Computed values

When As1 Ga1 In1 P1 in R3m is calculated with r2SCAN+rVV10 shifted to the HSE06 gap, the refractive index n (λ → ∞) is 3.23, the optical permittivity ε_opt is 10.4, the refractive index at 589 nm is 3.67, the long-wavelength birefringence is 0.010, the birefringence value (Δn) at λ = 589 nm is 0.022 and the direct absorption onset at α = 1 μm⁻¹ is 0.81 eV. We ran r2SCAN+rVV10 shifted to the HSE06 gap on C32H20Cu2Mo4N4O17 in P-1 and found that its refractive index n (λ → ∞) is 1.96, its optical permittivity ε_opt is 3.83, its refractive index at 589 nm is 2.02, its long-wavelength birefringence is 0.380, its birefringence value (Δn) at λ = 589 nm is 0.426 and its νd is 19. We ran r2SCAN shifted to the HSE06 gap on Ga1 Mo1 O6 Pa1 in P42nm and found that its refractive index n (λ → ∞) is 2.56, its optical permittivity ε_opt is 6.56, its refractive index at 589 nm is 2.44, its long-wavelength birefringence is 0.192, its birefringence value (Δn) at λ = 589 nm is 0.021 and its direct absorption onset at α = 1 μm⁻¹ is 1.70 eV. We ran r2SCAN+rVV10 shifted to the HSE06 gap on C18H14O in P21 and found that its refractive index n (λ → ∞) is 1.85, its optical permittivity ε_opt is 3.44, its refractive index at 589 nm is 1.95, its long-wavelength birefringence is 0.131, its birefringence value (Δn) at λ = 589 nm is 0.200 and its νd is 10. We ran r2SCAN shifted to the HSE06 gap on Br1 La1 O4 Tc1 in C2/m and found that its refractive index n (λ → ∞) is 2.02, its optical permittivity ε_opt is 4.07, its refractive index at 589 nm is 2.05, its long-wavelength birefringence is 0.179, its birefringence value (Δn) at λ = 589 nm is 0.231 and its direct absorption onset at α = 1 μm⁻¹ is 1.86 eV. When Rb2HgNp3S8 in R3m is calculated with r2SCAN+rVV10 shifted to the HSE06 gap, the refractive index n (λ → ∞) is 2.19, the optical permittivity ε_opt is 4.80, the refractive index at 589 nm is 2.37, the long-wavelength birefringence is 0.309, the birefringence value (Δn) at λ = 589 nm is 0.447 and the direct absorption onset at α = 1 μm⁻¹ is 2.44 eV. When Ba3SrBr8 in I4/mmm is calculated with r2SCAN+rVV10 shifted to the HSE06 gap, the refractive index n (λ → ∞) is 1.79, the optical permittivity ε_opt is 3.20, the refractive index at 589 nm is 1.82, the long-wavelength birefringence is 0.001, the birefringence value (Δn) at λ = 589 nm is 0.001 and the νd is 36. When Cr1 P1 Se3 in Pnma is calculated with r2SCAN+rVV10 shifted to the HSE06 gap, the refractive index n (λ → ∞) is 3.45, the optical permittivity ε_opt is 11.9, the refractive index at 589 nm is 3.68, the long-wavelength birefringence is 0.377, the birefringence value (Δn) at λ = 589 nm is 0.519 and the direct absorption onset at α = 1 μm⁻¹ is 1.00 eV. We ran r2SCAN shifted to the HSE06 gap on Er1 Mo2 O9 Sb1 in C2/c and found that its refractive index n (λ → ∞) is 2.05, its optical permittivity ε_opt is 4.21, its refractive index at 589 nm is 2.11, its long-wavelength birefringence is 0.037, its birefringence value (Δn) at λ = 589 nm is 0.043 and its νd is 24. We ran r2SCAN+U shifted to the HSE06 gap on Fe2 K2 Np1 O6 in Cm and found that its refractive index n (λ → ∞) is 2.06, its optical permittivity ε_opt is 4.25, its refractive index at 589 nm is 2.41, its long-wavelength birefringence is 0.275, its birefringence value (Δn) at λ = 589 nm is 0.743 and its direct absorption onset at α = 1 μm⁻¹ is 2.08 eV. When Na3NiSc2O6 in C2/m is calculated with r2SCAN+U shifted to the HSE06 gap, the refractive index n (λ → ∞) is 2.01, the optical permittivity ε_opt is 4.05, the refractive index at 589 nm is 2.17, the long-wavelength birefringence is 0.275, the birefringence value (Δn) at λ = 589 nm is 0.393 and the direct absorption onset at α = 1 μm⁻¹ is 2.19 eV. When MnTiSe3 in P21/m is calculated with r2SCAN+rVV10 shifted to the HSE06 gap, the refractive index n (λ → ∞) is 3.53, the optical permittivity ε_opt is 12.5, the refractive index at 589 nm is 4.20, the long-wavelength birefringence is 0.623, the birefringence value (Δn) at λ = 589 nm is 0.924 and the direct absorption onset at α = 1 μm⁻¹ is 1.14 eV. When Ba2 Cl1 Cu2 O8 Pb2 Ta1 in P4/mmm is calculated with r2SCAN shifted to the HSE06 gap, the refractive index n (λ → ∞) is 2.25, the optical permittivity ε_opt is 5.07, the refractive index at 589 nm is 2.41, the long-wavelength birefringence is 0.213, the birefringence value (Δn) at λ = 589 nm is 0.345 and the direct absorption onset at α = 1 μm⁻¹ is 2.60 eV. We ran r2SCAN+rVV10 shifted to the HSE06 gap on Se3 Sn2 Sr1 in Immm and found that its refractive index n (λ → ∞) is 3.84, its optical permittivity ε_opt is 14.8, its refractive index at 589 nm is 4.32, its long-wavelength birefringence is 0.911, its birefringence value (Δn) at λ = 589 nm is 0.986 and its direct absorption onset at α = 1 μm⁻¹ is 1.12 eV. When Na2HfGe2O7 in P-1 is calculated with r2SCAN shifted to the HSE06 gap, the refractive index n (λ → ∞) is 1.72, the optical permittivity ε_opt is 2.96, the refractive index at 589 nm is 1.74, the long-wavelength birefringence is 0.044, the birefringence value (Δn) at λ = 589 nm is 0.047 and the νd is 48. When Co1 Fe1 Li1 O4 in Imma is calculated with r2SCAN+U shifted to the HSE06 gap, the refractive index n (λ → ∞) is 2.39, the optical permittivity ε_opt is 5.70, the refractive index at 589 nm is 2.53, the long-wavelength birefringence is 0.127, the birefringence value (Δn) at λ = 589 nm is 0.169 and the νd is 11. When Cl3 La3 Np1 O6 in P63/m is calculated with r2SCAN shifted to the HSE06 gap, the refractive index n (λ → ∞) is 2.08, the optical permittivity ε_opt is 4.33, the refractive index at 589 nm is 2.13, the long-wavelength birefringence is 0.059, the birefringence value (Δn) at λ = 589 nm is 0.071 and the νd is 26. When Br6 Ge1 K2 Pb1 in R3 is calculated with r2SCAN shifted to the HSE06 gap + SOC, the refractive index n (λ → ∞) is 2.18, the optical permittivity ε_opt is 4.77, the refractive index at 589 nm is 2.47, the long-wavelength birefringence is 0.023, the birefringence value (Δn) at λ = 589 nm is 0.053 and the direct absorption onset at α = 1 μm⁻¹ is 1.77 eV. When Br1 Ca1 Se1 Tl1 in R3m is calculated with r2SCAN+rVV10 shifted to the HSE06 gap, the refractive index n (λ → ∞) is 2.28, the optical permittivity ε_opt is 5.21, the refractive index at 589 nm is 2.42, the long-wavelength birefringence is 0.031, the birefringence value (Δn) at λ = 589 nm is 0.030 and the νd is 12. When Pb9(ClO4)2F16 in R-3 is calculated with r2SCAN shifted to the HSE06 gap + SOC, the refractive index n (λ → ∞) is 1.80, the optical permittivity ε_opt is 3.22, the refractive index at 589 nm is 1.83, the long-wavelength birefringence is 0.010, the birefringence value (Δn) at λ = 589 nm is 0.012 and the νd is 35. When Ac3 Ga2 O9 Rh1 in P-3m1 is calculated with r2SCAN shifted to the HSE06 gap, the refractive index n (λ → ∞) is 2.14, the optical permittivity ε_opt is 4.59, the refractive index at 589 nm is 2.19, the long-wavelength birefringence is 0.008, the birefringence value (Δn) at λ = 589 nm is 0.011 and the νd is 34. We ran r2SCAN+U shifted to the HSE06 gap on Ni1 O6 Pd1 Pu1 in P-31c and found that its refractive index n (λ → ∞) is 2.78, its optical permittivity ε_opt is 7.72, its refractive index at 589 nm is 3.83, its long-wavelength birefringence is 0.426, its birefringence value (Δn) at λ = 589 nm is 1.471 and its direct absorption onset at α = 1 μm⁻¹ is 2.12 eV. When Bi1 Cr1 O6 Sr2 in C2/m is calculated with r2SCAN+U shifted to the HSE06 gap, the refractive index n (λ → ∞) is 2.20, the optical permittivity ε_opt is 4.86, the refractive index at 589 nm is 2.40, the long-wavelength birefringence is 0.047, the birefringence value (Δn) at λ = 589 nm is 0.091 and the direct absorption onset at α = 1 μm⁻¹ is 2.30 eV. We ran r2SCAN shifted to the HSE06 gap on Ca2MgSi2O7 (dicalcium magnesium disilicate) in P-421m and found that its refractive index n (λ → ∞) is 1.64, its optical permittivity ε_opt is 2.68, its refractive index at 589 nm is 1.65, its long-wavelength birefringence is 0.009, its birefringence value (Δn) at λ = 589 nm is 0.009 and its νd is 64. When it is measured, the refractive index is 1.633 (akermanite, at 589 nm) and the size of the birefringence is 0.007 (akermanite, at 589 nm). When Cs1 F1 Pb1 Se1 in R-3m is calculated with r2SCAN shifted to the HSE06 gap + SOC, the refractive index n (λ → ∞) is 2.48, the optical permittivity ε_opt is 6.16, the refractive index at 589 nm is 2.62, the long-wavelength birefringence is 0.463, the birefringence value (Δn) at λ = 589 nm is 0.429 and the direct absorption onset at α = 1 μm⁻¹ is 1.80 eV. When Na5Nd4Si4O16F in I-4 is calculated with r2SCAN shifted to the HSE06 gap, the refractive index n (λ → ∞) is 1.71, the optical permittivity ε_opt is 2.92, the refractive index at 589 nm is 1.73, the long-wavelength birefringence is 0.010, the birefringence value (Δn) at λ = 589 nm is 0.010 and the νd is 57. When C28H24CoN18 in P-1 is calculated with r2SCAN+rVV10 shifted to the HSE06 gap, the refractive index n (λ → ∞) is 1.67, the optical permittivity ε_opt is 2.80, the refractive index at 589 nm is 1.69, the long-wavelength birefringence is 0.188, the birefringence value (Δn) at λ = 589 nm is 0.201 and the νd is 49. We ran r2SCAN shifted to the HSE06 gap on K1 O6 Rh1 Sr3 in R-3c and found that its refractive index n (λ → ∞) is 2.57, its optical permittivity ε_opt is 6.59, its refractive index at 589 nm is 1.73, its long-wavelength birefringence is 0.526, its birefringence value (Δn) at λ = 589 nm is 1.006 and its direct absorption onset at α = 1 μm⁻¹ is 1.53 eV. We ran r2SCAN shifted to the HSE06 gap on Ir1 O4 Sc1 in P21/c and found that its refractive index n (λ → ∞) is 3.45, its optical permittivity ε_opt is 11.9, its refractive index at 589 nm is 3.38, its long-wavelength birefringence is 0.428, its birefringence value (Δn) at λ = 589 nm is 1.123 and its direct absorption onset at α = 1 μm⁻¹ is 1.34 eV. We ran r2SCAN shifted to the HSE06 gap on B12 H12 Np1 in P1 and found that its refractive index n (λ → ∞) is 2.03, its optical permittivity ε_opt is 4.12, its refractive index at 589 nm is 2.13, its long-wavelength birefringence is 0.048, its birefringence value (Δn) at λ = 589 nm is 0.185 and its direct absorption onset at α = 1 μm⁻¹ is 1.72 eV. We ran r2SCAN shifted to the HSE06 gap on Au2 F8 Zn1 in P4/mcc and found that its refractive index n (λ → ∞) is 1.70, its optical permittivity ε_opt is 2.90, its refractive index at 589 nm is 1.73, its long-wavelength birefringence is 0.108, its birefringence value (Δn) at λ = 589 nm is 0.119 and its νd is 33. We ran r2SCAN+rVV10 shifted to the HSE06 gap on Ag1 Bi1 Ca2 Se4 in P2/m and found that its refractive index n (λ → ∞) is 2.86, its optical permittivity ε_opt is 8.20, its refractive index at 589 nm is 3.24, its long-wavelength birefringence is 0.119, its birefringence value (Δn) at λ = 589 nm is 0.235 and its direct absorption onset at α = 1 μm⁻¹ is 1.89 eV.